DFT results

Within GGA-PBE, ZrHf2C3 in P-3m1, #164 (remark: doubtful: it includes the strain energy of another functional's geometry) is found to have a formation energy of -0.97 eV per atom. W3CrO12 in Pmm2 was studied in GGA-PBEsol, where its formation energy equals -2.01 eV per atom. Within GGA-PBE, thortveitite (Sc2Si2O7) in C2/m (remark: doubtful: it includes the strain energy of another functional's geometry) is found to have a formation energy of -3.19 eV per atom. An atomically thin sheet of Sb4S3Se3 was studied in MACE-MPA-0 (machine-learned potential), where its formation energy equals -0.23 eV per atom. Within MS2, AlGa2NAs2 in Cm, #8 (remark: doubtful: it includes the strain energy of another functional's geometry) is found to have a formation energy of -0.40 eV per atom. HgSnSeTe in R3m, #160 was studied in GGA-PBEsol, where its formation energy equals -0.22 eV per atom. FeVRbO6 in Imma, #74 was studied in LDA, where its formation energy equals -1.87 eV per atom. Within LDA, L11 CuNi is found to have a formation energy of 0.01 eV per atom. Within GGA-PBE, ZnMg3O4 in Cmmm, #65 is found to have a formation energy of -2.32 eV per atom. beta-CrPO4 in Cmcm was studied in GGA-PBEsol (remark: not the ground state), where its formation energy equals -2.17 eV per atom. Within GGA-PBEsol, Pb5S2Se2Te in R-3m, #166 is found to have a formation energy of -0.50 eV per atom. Within PBE+U, FeCs3O3 in P21/c, #14 is found to have a formation energy of -1.58 eV per atom. VNb3TaN5 in Cm, #8 was studied in GGA-PBEsol, where its formation energy equals -1.35 eV per atom. AlB12C2 in R-3m, #166 was studied in LDA (remark: doubtful: it includes the strain energy of another functional's geometry), where its formation energy equals -0.04 eV per atom. SnGe2SiO8 in P3, #143 was studied in GGA-PBE (remark: doubtful: it includes the strain energy of another functional's geometry), where its formation energy equals -1.74 eV per atom. TlZnAg6 in P4/mmm, #123 was studied in rSCAN (remark: doubtful: it includes the strain energy of another functional's geometry), where its formation energy equals 0.05 eV per atom. Within GGA-PBE, Cu2Al3 in P-3m1 is found to have a formation energy of -0.16 eV per atom. Ni3FeCd2O8 in R-3m, #166 was studied in PBE+U, where its formation energy equals -1.22 eV per atom. SnZnO2 in P4mm was studied in SevenNet-0+D3(BJ) (machine-learned potential) (remark: doubtful: it relaxed to a cell whose proportions differ from the given one's by over 8%), where its formation energy equals -1.20 eV per atom. Within PET-OMAD-S (machine-learned potential), Al3GaP2As2 in R3m, #160 is found to have a formation energy of -0.46 eV per atom. Zn2BaP2 in P-3m1, #164 was studied in LDA, where its formation energy equals -0.68 eV per atom. Within LDA, wurtzite zinc monoxide is found to have a formation energy of -1.64 eV per atom. When it is measured, the formation enthalpy is -83.2 kcal/mol (wurtzite). Ni3GeSi2 in Pm, #6 was studied in r²SCAN, where its formation energy equals -0.31 eV per atom. Within SevenNet-l3i5 (machine-learned potential), Sn7Si3 in R3m, #160 is found to have a formation energy of 0.11 eV per atom. Rh4Nb2TaTi in Amm2, #38 was studied in PET-OMat-S (machine-learned potential), where its formation energy equals -0.52 eV per atom. NbCs3O8 in I-42m, #121 was studied in SCAN (remark: doubtful: it includes the strain energy of another functional's geometry), where its formation energy equals -1.61 eV per atom. NbTiO4 in I41md, #109 was studied in GGA-PBE, where its formation energy equals -2.81 eV per atom. Within GGA-PBEsol, Ta3TiO8 in P2/m, #10 is found to have a formation energy of -2.82 eV per atom. Within GGA-PBE, orthorhombic nickel monogermanide is found to have a formation energy of -0.31 eV per atom. Within PET-MAD-S 1.6 (machine-learned potential), MoZrS4 in P-6m2, #187 (remark: doubtful: it includes the strain energy of another functional's geometry) is found to have a formation energy of -1.22 eV per atom. SnNbZrBa3O9 in Amm2, #38 was studied in MACE-MPA-0 (machine-learned potential), where its formation energy equals -2.88 eV per atom. InAlBi2 in R-3m was studied in MACE-MPA-0 (machine-learned potential), where its formation energy equals 0.11 eV per atom.